Simulation summary

When Au₃BiTe₄ [C2/m] is calculated with r2SCAN, the Au-site bond distance averaged over the first neighbor shell is 2.855 Å.